Formula  Symmetry  System  Theory  Remark  Surface energy [J/m2]
Ir2S3  Pbcn  (010) surface, 6.0 Å film  r2SCAN+SOC  doubtful: it includes the strain energy of another functional's geometry  1.36
CaMgIn  P4/nmm  (100) surface, 4.4 Å film  r2SCAN+SOC  -  0.76